Computed values

bare (001)-oriented monoclinic ZrO2 surface, etch step *Zr + *OH + HBr(g) → *Zr-Br + H2O(g) (HBr turning OH into H2O; once the site has reacted with 1 HBr), supercell cross-section 1.07 nm²
functional: r2SCAN+rVV10
remark: the surface is metastable, as it has a lower form
zero-point correction to the adsorption energy before reaction: 0.04 eV

atomic I adsorbed on the Al-terminated (110) surface of D0₂₃ ZrAl3, cell cross-section 1.47 nm^2
functional: rev-vdW-DF2
remark: the surface itself rearranges; at best metastable in rev-vdW-DF2; may be far too high, as forms that rebuild the surface were set aside
work function (7.5 per nm²): 5.01 eV
mean Bader charge per adsorbate (7.5 per nm²): -0.64 e

Ta(110) with a terrace Cl density of 4.9 per nm², etch step *TaO + *Cl → TaOCl(g) (the Ta is an adatom, and takes Cl from the terrace), 1.23 nm^2 surface supercell
functional: r2SCAN+rVV10
remark: other bonds change too; the open-shell product is less sure
zero-point correction to the reaction energy (to the separated products): -0.03 eV

As1 Ga1 in F-43m, ordered alloy formed by replacing 1 out of every 8 As atoms with Sb, Ga8As7Sb (F-43m), uncharged cell, stretched in the [111] direction with all other strains free to relax
functional: r²SCAN
distance between the Ga-As neighbours that the load stretches most (at 12.5% tensile strain): 2.799 Å
distance between the Ga-As neighbours that the load stretches most (at 15% tensile strain): 2.917 Å
distance between the Ga-As neighbours that the load stretches most (at 16.2% tensile strain): 2.981 Å
distance between the Ga-As neighbours that the load stretches most (at 17.5% tensile strain): 3.065 Å

a free-standing (100) film of 6 cation layers cut from polar orthorhombic (Pca21) Hf0.5Zr0.5O2, polar axis c, Hf and Zr in alternate planes, 1×2 cell, bare, doped with 1 Mg for Hf and 1 O vacancy per 51 Å² cell, dopants in the outermost cation layer at the face with the lower vacuum level before doping
functional: PBEsol on r2SCAN+rVV10 geometries
remark: not checked against measurements
solution energy (taking up rock-salt MgO and giving off monoclinic HfO2): 0.082 eV per Mg
change on doping in the vacuum-level step (face with the higher vacuum level before doping minus face with the lower vacuum level before doping): 0.10 eV

ordered Mg0.5Zn0.5Se in P-4m2, gallium replacing magnesium (Ga_Mg), ordered alloy, under the most favorable growth conditions for the defect, Δμ_Ga = 0 eV and Δμ_Mg = -1.59 eV relative to the elemental phases
functional: r2SCAN+rVV10 with HSE06 band edges
remark: not checked against measurements
formation energy with Fermi level at valence band top (charge +1): -1.62 eV
formation energy with Fermi level at valence band top (charge -1): 3.93 eV
formation energy with Fermi level in mid gap: -0.15 eV

c-BN, magnesium replacing boron next to magnesium replacing boron (Mg_B–Mg_B), ground-state configuration in each charge state
functional: HSE
remark: not checked against measurements
change in formation energy at a hydrostatic volume change of -1.5% (charge 0): 756 meV
change in formation energy at a hydrostatic volume change of +1.5% (charge 0): -742 meV
change in formation energy at -2% biaxial strain in the (001) plane in the most favourable orientation (charge 0): 1332 meV
change in formation energy at +2% biaxial strain in the (001) plane in the most favourable orientation (charge 0): -1692 meV
change in formation energy at -1% strain under uniaxial stress along [110] in the most favourable orientation (charge 0): 256 meV
change in formation energy at +1% strain under uniaxial stress along [110] in the most favourable orientation (charge 0): -455 meV

(111) surface of CdF2, ligand transfer F* + TiCl4 → Cl* + TiFCl3, which hands Cl to a top Cd atom (originally bonded to 7 F), 1.50 nm^2 surface supercell
functional: rev-vdW-DF2//r2SCAN+rVV10
remark: r2SCAN+rVV10 missed its lab check on barriers; a higher saddle may lie on the way; a more strongly bound state lies off this path
overall barrier (largest rise from any state to a later one, desorption included): 0.83 eV

SiH(NMe2)3 adsorbed on bare monoclinic HfO2(001), 0.95 intact molecules per nm²
functional: r2SCAN+rVV10
remark: not checked against measurements; the surface is metastable, as it has a lower form; at best metastable, as a reacted form is lower in r2SCAN+rVV10; a bond of the surface opens
adsorption energy (negative if bound): -2.54 eV

β-Si3N4, osmium replacing silicon (Os_Si), charge +2, spin 1, about Cs symmetry, nucleus: N with 2 Si at 1.76 to 1.79 Å and 1 Os at 1.86 Å, 1.86 Å from the atom with the most spin, mean of 2 alike
functional: r2SCAN on HSE06 geometries
remark: the ground state is unsure
net spin on the atom (in its Voronoi cell): 0.214 electrons

amorphous indium gallium zinc oxide with an atomic ratio of In:Ga:Zn = 4:1:1, O atom (bonded to 3 In and 1 Zn; 2.95 Å from the defect) at an O vacancy holding one H (charge -1; as H on metal; the missing O was bonded to 1 In and 2 Ga; nearest metals Ga at 1.6 Å, In at 1.7 Å, Ga at 2.1 Å, In at 3.5 Å and In at 3.6 Å)
functional: HSE06 on r2SCAN geometries
remark: such values missed their lab check; a learned potential made the glass; it may ionize in a larger cell; metals trap two of the electrons, and in HSE06 such forms are almost never as stable as charge +1
quadrupole coupling C_Q of ¹⁷O: 2.86 MHz

diffusion of the interstitial O along the coincidence interface of tetragonal MoSi2(110) with Ti-terminated TiN(111), periodic interface cell with 4:9 surface cells, 0.1° between the lattices, TiN strain 0.9% × 0.6%
functional: r²SCAN
remark: this method missed its lab check; an idealized interface
segregation energy from the same defect in bulk MoSi2 (negative if bound): -3.87 eV

Au on Nb's site in amorphous NbN, mean over sites
functional: r²SCAN
remark: not checked against measurements; a learned potential made the glass; some hops differ from the host atom's; only 1 site gave a value; sites were chosen for an easy hop of the host's atom
binding energy to a neighbouring Nb vacancy (positive if they attract): -0.02 eV
activation energy of the vacancy hop relative to Nb's own (barrier difference less binding): -2.18 eV

ordered Hf0.5Zr0.5O2 in Pc, nitrogen replacing oxygen (N_O), O site, 2 Hf + 2 Zr neighbours at a mean 2.19 Å, net moment 1 μB at charge 0 and 0 μB at charge -1, metastable form at charge 0
functional: HSE
remark: one charge is never the lowest (negative U); the host also self-traps holes; such energies were too low in their lab check
vertical emission energy if radiative (hole capture at charge -1): 0.39 eV
vertical photoionization energy (hole release from charge 0): 2.79 eV

amorphous indium gallium zinc oxide with an atomic ratio of In:Ga:Zn = 1:1:4, O atom (bonded to 2 In and 2 Zn; 3.18 Å from the defect) at an O vacancy with one H 3.8 Å away (charge -1; as H on metal; the missing O was bonded to 1 In, 1 Ga and 2 Zn; the metals nearest to the vacant site are Zn at 1.6 Å, In at 1.6 Å, Zn at 2.1 Å, Zn at 2.4 Å and Ga at 2.9 Å)
functional: r²SCAN
remark: not checked against measurements; a learned potential made the glass; it may ionize in a larger cell; metals trap two of the electrons, and in HSE06 such forms are almost never as stable as charge +1; without the cell's charged background, about 0.2 eV higher per unit of positive charge; with the core hole its sign may differ
initial-state O 1s binding-energy shift (relative to its element's mean in the defect-free film): -0.05 eV
initial-state O 1s binding-energy shift (relative to the same atom without the defect): -0.01 eV

a-Al2O3 on a-InGaZnO4, O atom (bonded to 2 Ga at 1.83 to 1.87 Å and 1 Zn at 2.04 Å; 2.1 Å from the defect's centre; 2.2 Å into the amorphous InGaZnO4 from the interface) at an O vacancy (charge +2; 3.9 Å into the amorphous InGaZnO4 from the interface) in a stack
functional: r2SCAN ΔSCF on HSE06 geometries
remark: atoms' shifts narrowly missed their lab check; one small model of the interface; includes a wider rearrangement of the stack; an unsure alignment
core-level O 1s binding-energy shift (relative to the same atom without the defect): 0.91 eV

In-Zn-O in the amorphous phase (In:Zn at. ratio 1:2), In atom (bonded to 5 O; 3.95 Å from the defect) at an O vacancy holding two H (charge +2; as one H on metal and a hydroxyl; the missing O was bonded to 2 In and 2 Zn; nearest metals In at 2.1 Å, Zn at 2.1 Å, Zn at 2.4 Å, In at 2.8 Å and Zn at 3.0 Å)
functional: r²SCAN
remark: such values missed their lab check, which had only other elements; a learned potential made the glass
quadrupole coupling C_Q of ¹¹⁵In: -239 MHz
field-gradient asymmetry η: 0.77

otherwise saturated H/Si(001)-(2×1) surface, reaction GeCl3* + H* → GeCl2* + HCl(g) (elimination from an adsorbed fragment; the group's Cl leaves with the other site's H) at the two atoms of one dimer (Si-GeCl3 and Si-H), slab area 2.36 nm² per cell
functional: transition-state theory on HSE06-D3(BJ)//r2SCAN+rVV10 with a CCSD(T) cluster correction
remark: not checked against measurements; the products lie above the transition state; the saddle may be that of another motion
log10 of the rate constant of crossing the barrier in s⁻¹ (400 °C): -8.3
log10 of the rate constant of crossing the barrier in s⁻¹ (600 °C): -3.1
log10 of the rate constant of crossing the barrier in s⁻¹ (800 °C): 0.1
log10 of the rate constant of crossing the barrier in s⁻¹ (1000 °C): 2.3

a shorted capacitor of polar (Pca21) Hf0.5Zr0.5O2 (001) between C-ended TiC(111) electrodes, 8 cation planes thick, ordered alloy, rock-salt TiC strained to fit the film, single domain, polarization counted from cubic fluorite
functional: LDA on r2SCAN+rVV10 geometries
remark: not checked against measurements; an electrode reconstructed; an interface reacted
out-of-plane electric field in the film (negative if it opposes the polarization): 2.7 MV/cm

antipolar Pbca ZrO2 co-doped with 6.25% Y on the cation sublattice and 3.12% Cl on the anion sublattice, σ = 0, single SQS configuration, Zr30Y2O62Cl2
functional: r2SCAN+rVV10
remark: not checked against measurements
energy relative to the polar Pca21 phase: -16.4 meV per formula unit

rhombohedral LaAlO3 in R-3c, Ca on La's site next to a vacancy of O, charge +1, atom: Ca with 11 O at 2.44 to 2.87 Å and 2 Al at 3.12 to 3.13 Å, part of the defect
functional: r2SCAN ΔSCF
remark: such values missed their lab check, which had only other elements
core-level Ca 2p binding-energy shift (relative to Ca on La's site at charge -1): 0.21 eV
initial-state part of the Ca 2p shift (relative to Ca on La's site at charge -1): 0.20 eV
final-state (screening) part of the Ca 2p shift (relative to Ca on La's site at charge -1): 0.01 eV

short-circuited W(110)/Hf0.5Zr0.5O2(001)/W(110) capacitor with a polar Pca2_1 film, 8 cation planes thick, ordered alloy, bcc W strained to fit the film, abrupt single-domain model, polarization relative to cubic fluorite, Ti replacing the metal in the top electrode's first plane
functional: PBEsol with a finer k-mesh on r2SCAN+rVV10 geometries
remark: not checked against measurements
energy difference between the polarities (polarized up minus down): 0.74 J/m²

polar orthorhombic Pca21 phase of HfO2 codoped with nitrogen on 1.56% and hydrogen on 1.56% of the anion sites, fully relaxed Hf32O62NH supercell
functional: LDA
remark: not checked against measurements
lattice constant a: 5.179 Å
lattice constant b: 4.977 Å
lattice constant c: 5.004 Å

breaking of the silicon-silicon bond in SiH(SiH3)2-SiH3 (a molecular model of silicon) by the OH⁻ ion in water, 2 added explicit waters, c(etchant) = 1 mol/L, along the associative path
functional: ωB97M-V/C-PCM//B3LYP-D4
remark: this method missed its lab check; the change with temperature is unreliable
log10 of the Eyring rate per bond in s⁻¹ (80 °C, 1 mol/L of etchant): 6.1